First-principles data

[one-shot HSE06 on r²SCAN+rVV10 orbitals and geometries] freestanding (110)-oriented rutile TiO2 (P42/mnm) film 4 cation layers thick, 2×1 cell, with 2 HCl taken up on each face per 38 Å² cell (remark: not checked against measurements; these methods wrongly put other TiO2 phases below rutile): formation energy from bulk rutile (P42/mnm) and free HCl molecules at 0 K = -37.4 meV per cation